wurtzite GaN containing 8.33 at.% lutetium relative to total cations, (0001) film, in-plane biaxial strain -2%, a single quasi-random Ga44Lu4N48 configuration / r²SCAN (remark: not checked against measurements) / electromechanical coupling kt² 1.0 %
a-In-Zn-O (cation ratio In:Zn = 5:1), O atom (bonded to 2 In and 1 Zn; 2.75 Å from the defect) at an O vacancy holding two H (charge 0; as two H on metals; the missing O was bonded to 4 In and 1 Zn; nearest metals Zn at 1.7 Å, In at 2.4 Å, In at 2.6 Å, In at 2.7 Å and In at 2.7 Å) / HSE06 on r2SCAN geometries (remark: such values missed their lab check; a learned potential made the glass) / quadrupole coupling C_Q of ¹⁷O 5.25 MHz